Computed values

lutetium yttrium tantalum oxide LuYTa2O8 (C2); PBE; hole conductivity effective mass (directional harmonic mean) 1.821 m_e; Hill shear modulus 68.24 GPa; Hill-averaged Young's modulus 177.8 GPa
Sn4SSe7 (C2); PBE; hole conductivity effective mass (directional harmonic mean) 0.561 m_e